With DFT-LDA, we obtain for the (100) surface of Au3Sn2Bi (P21/m) (14.4 Å film) (remark: doubtful) an average DOS within approximately ±0.2 eV of the Fermi level of 0.424 states/eV per atom.
With HSE06 hybrid DFT, we obtain for monoclinic FeNi4Al (C2/m) an average DOS within approximately ±0.2 eV of the Fermi level of 0.265 states/eV per atom, a spin polarization P close to the Fermi level of -9.98 % and a largest local spin magnetic moment μ_spin of 3.404 μB.
With HSE06 hybrid DFT, we obtain for a (10-10) film of Ta2W9Mo (about 8 Å thick ({211} on the underlying cubic axes)) an average DOS within approximately ±0.2 eV of the Fermi level of 0.503 states/eV per atom.
With HSE06 hybrid DFT, we obtain for the (10-10) face of hexagonal MgCu3Zn2 (P63/mmc) (7.2 Å film) an average DOS within approximately ±0.2 eV of the Fermi level of 0.209 states/eV per atom.
Calculations on the (010) face of monoclinic ScIrO4 (P21/c) (7.6 Å film) with r2SCAN meta-GGA yield an average DOS within approximately ±0.2 eV of the Fermi level of 0.459 states/eV per atom.
With r2SCAN meta-GGA, we obtain for the (110) face of tetragonal SrCaAg2 (P4/mmm) (10.6 Å film) an average DOS within approximately ±0.2 eV of the Fermi level of 0.707 states/eV per atom.
Calculations on the (100) face of tetragonal BaIrNiAs2 (I-4m2) (4.0 Å film) with rev-vdW-DF2 yield an average DOS within approximately ±0.2 eV of the Fermi level of 0.847 states/eV per atom.
Calculations on orthorhombic Fe5Pt4Ni (Pmmm) with DFT (PBEsol) yield an average DOS within approximately ±0.2 eV of the Fermi level of 0.647 states/eV per atom, a spin polarization P close to the Fermi level of -34.85 %, a G_VRH of 104.6 GPa, a VRH-averaged elastic modulus E of 272.3 GPa, a largest local spin magnetic moment μ_spin of 2.877 μB and a Voigt-Reuss-Hill Poisson ratio ν_VRH of 0.301.
With HSE06 hybrid DFT, we obtain for tetragonal DyNi2P2 (I4/mmm) an average DOS within approximately ±0.2 eV of the Fermi level of 0.210 states/eV per atom, a spin polarization P close to the Fermi level of 2.97 % and a largest local spin magnetic moment μ_spin of 5.033 μB.
Calculations on the (001) face of orthorhombic Sr2Au (Pnnm) (11.2 Å film) with r2SCAN+SOC yield an average DOS within approximately ±0.2 eV of the Fermi level of 0.610 states/eV per atom.
With DFT-LDA, we obtain for the (001) surface of CaRhSn2 (Cmcm) (11.2 Å film) an average DOS within approximately ±0.2 eV of the Fermi level of 0.518 states/eV per atom.
Calculations on the (001) surface of In (P4132) (4.0 Å film) with r2SCAN meta-GGA yield an average DOS within approximately ±0.2 eV of the Fermi level of 0.341 states/eV per atom.
With DFT-LDA, we obtain for tetragonal SrCa2Ga2 (I4/mmm) an average DOS within approximately ±0.2 eV of the Fermi level of 0.855 states/eV per atom.
Calculations on monoclinic Pt2Ni3B2 (C2/m) with OFR2 yield an average DOS within approximately ±0.2 eV of the Fermi level of 0.482 states/eV per atom.
Calculations on the (110) face of tetragonal Ta2VMo3 (P4/mmm) (8.9 Å film) with HSE06 hybrid DFT yield an average DOS within approximately ±0.2 eV of the Fermi level of 0.684 states/eV per atom.
With BLYP, we obtain for the (010) surface of SrLaO4 (Cm) (4.1 Å film) an average DOS within approximately ±0.2 eV of the Fermi level of 1.236 states/eV per atom.
Calculations on the (0001) face of rhombohedral MgAg4Al2 (R-3m) (13.9 Å film) with WC yield an average DOS within approximately ±0.2 eV of the Fermi level of 0.281 states/eV per atom.
With DFT (PBEsol), we obtain for the (10-10) face of hexagonal InBiO2 (P63/mmc) (11.6 Å film) (remark: doubtful) an average DOS within approximately ±0.2 eV of the Fermi level of 0.132 states/eV per atom.
Calculations on a 2D slab of orthorhombic ZrSnSe4 (Pmn21) (2 layers) with r2SCAN meta-GGA yield an average DOS within approximately ±0.2 eV of the Fermi level of 0.167 states/eV per atom.
Calculations on the (010) surface of La2Co2Ge2N (C2/m) (3.9 Å film) with vdW-DF3-opt2 yield an average DOS within approximately ±0.2 eV of the Fermi level of 0.775 states/eV per atom.
With r2SCAN meta-GGA, we obtain for the (10-10) face of trigonal NbW2 (P-3m1) (11.7 Å film) an average DOS within approximately ±0.2 eV of the Fermi level of 0.591 states/eV per atom.
Calculations on hexagonal Ti3Ir2In3 (P-62m) with HSE06 hybrid DFT yield an average DOS within approximately ±0.2 eV of the Fermi level of 0.179 states/eV per atom.
Calculations on the (010) face of orthorhombic HfTiNiSi3 (Amm2) (7.4 Å film) with mBEEF yield an average DOS within approximately ±0.2 eV of the Fermi level of 0.641 states/eV per atom.
With DFT (PBEsol), we obtain for orthorhombic La3Mn2N5 (Immm) (remark: not the ground state) an average DOS within approximately ±0.2 eV of the Fermi level of 0.534 states/eV per atom, a spin polarization P close to the Fermi level of 41.10 % and a largest local spin magnetic moment μ_spin of 1.699 μB.
With r2SCAN meta-GGA, we obtain for the (110) surface of Ti3Fe2Pd (P4/mmm) (8.1 Å film) an average DOS within approximately ±0.2 eV of the Fermi level of 0.751 states/eV per atom.
With DFT (PBEsol), we obtain for the (110) face of tetragonal HfZr3CN3 (P4mm) (4.6 Å film) an average DOS within approximately ±0.2 eV of the Fermi level of 0.415 states/eV per atom.
With MVS, we obtain for the (010) face of monoclinic BaPt2AsSb (P21/m) (4.6 Å film) (remark: doubtful) an average DOS within approximately ±0.2 eV of the Fermi level of 0.427 states/eV per atom.
Calculations on the (110) surface of Y5Ir4Ni (P4/mmm) (7.1 Å film) with HISS yield an average DOS within approximately ±0.2 eV of the Fermi level of 0.416 states/eV per atom.
With DFT (PBEsol), we obtain for the (101) face of tetragonal CaRuP (P4/nmm) (10.4 Å film) an average DOS within approximately ±0.2 eV of the Fermi level of 0.700 states/eV per atom.
With r2SCAN+rVV10, we obtain for tetragonal Rb2NiBr4Cl2 (I4/mmm) an average DOS within approximately ±0.2 eV of the Fermi level of 0.133 states/eV per atom.
Calculations on the (110) surface of BaInP (P4/nmm) (9.6 Å film) with r2SCAN meta-GGA yield an average DOS within approximately ±0.2 eV of the Fermi level of 0.241 states/eV per atom.
Calculations on a (0001) film of Ga2PAs (about 13 Å thick, with Al for the outermost Ga) with DFT (PBEsol) yield an average DOS within approximately ±0.2 eV of the Fermi level of 0.623 states/eV per atom.